Within PBEsol, orthorhombic HfVTi2O8 (space group Cmmm) is found to have a magnetic moment per atom of 0.08 μB/atom.
Within PW91, cubic Mo6CoIr (space group Pm-3) (biaxial ε_∥ = +1.5%, (111) plane) is found to have a magnetic moment per atom of 0.22 μB/atom.
Experiment gives Co (Fm-3m) a saturation moment per atom of 1.7 μB (close-packed cubic). Within PBEsol, face-centered cubic Co is found to have a magnetic moment per atom of 1.59 μB/atom.
Within revPBE, a sheet of VS2 is found to have a magnetic moment per atom of 0.33 μB/atom.